DFT results

Tc-doped Au at 500 K by DFT (r2SCAN) => grain boundary segregation free energy -0.103 eV, lowest site segregation energy ΔE_seg -0.062 eV, solute misfit volume -0.630 Å^3
YIr in contact with germanium (110) by r2SCAN with HSE06 band edges (remark: this method failed its lab check) => electron barrier height 0.61 eV, hole barrier height 0.05 eV
molybdenum (110)/Ta-terminated ditantalum nitride (10−11) (ε-Fe2N type) interface by r2SCAN+rVV10 => separation work 4.85 J/m^2, W_adh (upper limit 2 × metal surface energy) 4.85 J/m^2, θc 64 deg, interfacial separation 1.86 angstrom
Pnma GeS(001) on Fd-3m Si(100) by r2SCAN+rVV10 with HSE06 band edges => hole barrier from the film into the substrate 0.19 eV, electron barrier from the substrate into the film 0.76 eV
YAl0.5Sc0.5O3/potassium tantalate heterojunction, coherently strained to (001)-oriented SrTiO3 by a dielectric-dependent hybrid + SOC (remark: this method failed a lab check: barrier for electrons) => electron barrier from the first layer into the second layer -2.961 eV
hexagonal Zr5Ge3 (0001)/fcc actinium (111) by r2SCAN+rVV10 => ideal work of separation (W_sep) 2.22 J/m^2, shortest nearest-neighbour distance across the interface 3.05 angstrom, Φ(film) − Φ(substrate) -0.07 eV
CuZn (110)/zirconia (101) (tetragonal zirconia structure) interface by r2SCAN+rVV10 with HSE06 band edges => electron barrier height 1.66 eV
crystalline VAlN2/zirconia interface by DFT (r2SCAN) (remark: a learned potential made the glass) => vacuum work function of the separated metal slab 2.620 eV, unrelaxed interfacial separation energy per unit area 2.352 J/m^2
crystalline Ti3W/zirconia interface, interfacial oxygen 7 nm⁻² by r2SCAN with HSE06 band edges (remark: a learned potential made the glass; doubtful) => hole barrier height 4.12 eV
molybdenum monoboride in contact with SiGe (001) by r2SCAN with HSE06 band edges (remark: this method failed its lab check) => electron barrier height 0.66 eV, hole barrier height 0.37 eV
Cd0.75Mg0.25S0.25Se0.75/HgZnTe (Hg fraction 0.125) heterojunction, coherently strained to (001)-oriented CdS0.125Se0.875 by HSE06 + SOC => electron barrier from the first layer into the second layer 0.841 eV, hole barrier from the first layer into the second layer -1.161 eV, theoretical band gap of the first layer 1.916 eV, theoretical band gap of the second layer 1.596 eV
cubic Laves phase PrPt2 (100)/orthorhombic YGe (001) by r2SCAN+rVV10 => ideal work of separation (W_sep) 2.52 J/m^2, shortest nearest-neighbour distance across the interface 2.45 angstrom, Φ(film) − Φ(substrate) 0.99 eV
P63/mmc Ti2AlN(0001) on P31c Si3N4(10-10) by r2SCAN+rVV10 => shortest nearest-neighbour distance across the interface 2.04 angstrom, interface dipole barrier -0.84 eV
cubic argon (100)/tetragonal copper tungsten sulfide (001) by r2SCAN+rVV10 => ideal work of separation (W_sep) 0.16 J/m^2, shortest nearest-neighbour distance across the interface 3.86 angstrom, interface dipole barrier -0.08 eV
PtSe2 on WSi2N4 by r2SCAN+rVV10 => binding energy per unit area 16.88 meV/Å^2, interlayer spacing 3.416 angstrom, interfacial dipole step ΔV 0.171 eV
titanium monosilicide in contact with aluminum antimonide (110) by DFT (r2SCAN) => interfacial energy per unit area (γ_int) 1.23 J/m^2
Ta2Co in contact with zinc selenide (001) by DFT (r2SCAN) => interfacial energy per unit area (γ_int) 0.89 J/m^2
cubic indium phosphide (110)/cubic gallium arsenide (110) by r2SCAN+rVV10 => ideal work of adhesion 1.74 J/m^2, smallest atom-to-atom distance between the two slabs 2.35 angstrom, interface dipole potential step -0.05 eV
bilayer TaMnTe3 by r2SCAN+rVV10 => normal stiffness 50.1 GPa/nm, interlayer shear stiffness 18.2 GPa/nm, interlayer distance between facing atomic planes 2.317 angstrom
cubic lead telluride (100)/cubic germanium (100) interface by r2SCAN+rVV10 with HSE06 band edges (remark: this method missed its lab check) => hole barrier from the film into the substrate -0.89 eV, electron barrier from the substrate into the film -1.17 eV; vs lab value: the interface of Ge with PbTe: valence band offset 0.35 eV (in size, (110) face, amorphous Ge overlayer, staggered gaps, photoemission)
rhombohedral copper aluminum oxide (01-12)/orthorhombic silver copper sulfide (010) by r2SCAN+rVV10 => ideal work of separation (W_sep) 0.57 J/m^2, shortest nearest-neighbour distance across the interface 2.30 angstrom, interface dipole barrier -0.76 eV
Pnma HfSi(110) on P2/c ScNbO4(110) by r2SCAN+rVV10 with HSE06 band edges (remark: this method failed a lab check: a barrier's change between two metals on one substrate) => electron barrier height 0.60 eV, hole barrier height 4.53 eV
P6322 CaTa4O11(10-12) on I4/m Ba2CaWO6(112) by r2SCAN+rVV10 with HSE06 band edges => hole barrier from the film into the substrate 0.47 eV, electron barrier from the substrate into the film 1.18 eV
hexagonal tungsten mononitride (0001)/X1-La2SiO5 (100) interface by r2SCAN+rVV10 with HSE06 band edges (remark: this method failed a lab check: a barrier's change between two metals on one substrate) => electron barrier height 2.10 eV, hole barrier height 4.14 eV